Simulation summary

crystal & symmetry & case & functional & remark & result \\
\hline
H$_{2}$ on O-precovered Ir(111) (quarter monolayer, fcc hollows, 2×2 periodicity) & - & coverage 0.98 per nm², reacted: split into 2 × H (on Ir), 1 H-H bond opened & vdW-DF2 & - & length of the shortest adsorbate-to-surface H-Ir bond 1.60 Å \\
Zr (zirconium) & P6$_{3}$/mmc & Ag on Zr's site at the I2 stacking fault on (0001) & DFT-r2SCAN & not checked against measurements & segregation energy at the site closest to the fault plane (negative = bound) -0.064 eV; segregation energy at the lowest-energy site near the fault (negative = bound) -0.174 eV \\
CH3C(CH2)OH adsorbed on Al/Co-terminated CoAl(110) & - & - & RPBE//rev-vdW-DF2 & the same calculation in rev-vdW-DF2 missed its lab check & energy of adsorption (negative = exothermic) -0.39 eV; formation energy E$_{f}$ with respect to gaseous CH$_{4}$, H$_{2}$O and H$_{2}$ 3.33 eV \\
diamond cubic Si & Fd-3m & interstitial C next to interstitial N, charge 0, Cs symmetry, atom: the defect's N, with 3 Si as neighbours & DFT-r2SCAN & - & maximum eigenvalue of the atom's 3×3 on-site Hessian block (all other atoms frozen) 46.8 eV/Å²; middle eigenvalue of the on-site force-constant matrix with all other atoms held fixed 21.1 eV/Å²; self-force constant along the softest principal axis with the rest of the lattice frozen 4.17 eV/Å² \\
the gas-phase reaction Al(CH3)3 + Si(OOH)(OSiH3)3 → Al(OOSi(OSiH3)3)(CH3)2 + CH4 & - & second reactant: a molecular model of a hydroperoxide; surface modeled: silica & ωB97X-D3(BJ) & another of the model's groups binds in the highest saddle, which may lie too low & entropy of activation at 298 K with respect to the free reactants (singlet channel, 1 bar standard state) -219.5 J/(mol K); zero-point energy correction to the activation enthalpy from separated reactants (singlet pathway) -1.0 kJ mol⁻¹ \\
α-cristobalite SiO2(101) with 4.9 single silanols per nm² & - & reaction O-MoCl4* + iPrOH → O-MoCl3(OiPr)* + HCl (co-reactant's ligand exchange; following O-H* + MoCl5 → O-MoCl4* + HCl; the grafted Mo is bonded to one O of the surface), 1.63 nm² cell & HSE06-D3(BJ)//r2SCAN+rVV10 with a CCSD(T) cluster correction & not checked against measurements & adsorption energy before reaction (negative if bound) -1.19 eV; energy change on going from the separated reactants to the separated products -0.04 eV; reaction energy from separated reactants to adsorbed products, before desorption -0.35 eV; desorption energy E$_{des}$ (gaseous product) 0.30 eV \\
GaAs & F-43m & Si on Ga's site at the As core of the 30° Shockley partial, Burgers vector 1/6⟨112⟩, line along ⟨110⟩, glide plane (111), core structure: glide set, with its core atoms paired along the line, one defect per 16.0 Å of line & DFT-r2SCAN & this method missed its lab check in Si; includes the potential of a charged line, which depends on the cell & dislocation binding energy for a Fermi level 0.1 eV above the valence band maximum, positive if attractive 0.07 eV; dislocation binding energy for a Fermi level 0.65 eV above the valence band maximum, positive if attractive 0.53 eV \\
hexagonal gallium(III) nitride & - & titanium interstitial (Ti$_\text{i}$), charge +3, spin 1/2, about Cs symmetry, nucleus: Ga with 4 N at 1.84 to 2.04 Å and 1 Ti at 2.51 Å, 2.51 Å from the atom with the most spin, mean of 2 alike & PBEsol on HSE06 geometries & - & e²qQ/h for ⁶⁹Ga -49.6 MHz; net spin within the atom's Voronoi cell 0.008 electrons \\
CC(O)CO adsorbed on Mo(111) & - & - & RPBE//rev-vdW-DF2 & the same calculation in rev-vdW-DF2 missed its lab check & formation energy E$_{f}$ with respect to gaseous CH$_{4}$, H$_{2}$O and H$_{2}$ 4.46 eV \\
CaNi$_{12}$B$_{6}$ & R$\bar{3}$m & r2SCAN-relaxed structure & HSE06 + Boltzmann transport with a constant mean free path & not checked against measurements & orbital MR (B ⊥ I, Bλ = 100 T nm, three-axis average) 2.5 %; orbital MR (B ⊥ I, Bλ = 1000 T nm, three-axis average) 50 %; longitudinal orbital magnetoresistance Δρ/ρ at Bℓ = 100 T nm, averaged over three axes 1.3 %; longitudinal orbital magnetoresistance Δρ/ρ at Bℓ = 1000 T nm, averaged over three axes 24 % \\
alpha-aluminium oxide & R$\bar{3}$c & carbon–carbon defect pair (C$_\text{O}$–C$_\text{Al}$), charge -1, atom: C with 1 C at 1.32 Å and 3 Al at 1.94 to 2.08 Å, part of the defect & DFT-r2SCAN & - & ground-state Bader charge of C -1.02 e \\
SiH$_{2}$CH$_{3}$* → CH$_{3}$* + SiH$_{2}$* on Si-terminated TaSi$_{2}$(10$\bar{1}$2) & - & - & r2SCAN+rVV10//rev-vdW-DF2 & not checked against measurements & Δ$_{r}$E for separately adsorbed species -0.08 eV \\
free-standing (001) slab of tetragonal (P42/nmc) ZrO$_{2}$ with 6 cation layers & - & hkl for a 3.6 × 3.6 × 5.2 Å cell, ε$_{biax}$ = +1.5%, bare & r2SCAN+rVV10 & this method missed its lab check; it may have no barrier to the lower form; only metastable & surface relaxation of the metal-layer spacing d_1,2 compared with the bulk crystal (first layer outermost, mean of both surfaces) 5.2 %; surface relaxation of the metal-layer spacing d_2,3 compared with the bulk crystal (first layer outermost, mean of both surfaces) 0.5 %; surface relaxation of the metal-layer spacing d_3,4 compared with the bulk crystal (first layer outermost, mean of both surfaces) 0.7 % \\
[CdF$_{2}$(H$_{2}$O)$_{4}$] in water & - & octahedral, S = 0 & B3LYP-D4/C-PCM with 12 explicit outer waters & - & average first-shell Cd–F distance 2.232 Å; average Cd–OH₂ bond length 2.369 Å; count of donated hydrogen bonds to outer-sphere water 8; count of accepted hydrogen bonds from outer-sphere water 7 \\
exchange reaction BBr$_{3}$(g) + SiH$_{2}$Cl$_{2}$(g) → BBr$_{2}$Cl(g) + SiH$_{2}$BrCl(g) & - & - & ωB97X-D3(BJ) & - & new B–Cl bond length in the first product 1.73 Å; Mayer bond order between the newly bonded B and Cl atoms in the first product 1.36; Hirshfeld partial charge on the B atom of the first product 0.11 e; d(Si–Br) of the new bond in the second product 2.20 Å; Si–Br Mayer bond order in the second product (new bond) 1.18; Hirshfeld charge of the silicon atom in the second product 0.33 e \\
gas-phase reaction Os(PF3)4 → Os(PF3)3 + PF3 & - & - & PBE0-D3(BJ) & this method missed its lab check; a ground state's spin is unsure & DH_298 (bond dissociation enthalpy) 229.3 kJ mol⁻¹; entropy of reaction, ΔS$_{rxn}$ (T = 298 K, P = 1 bar) 188 J/(mol K) \\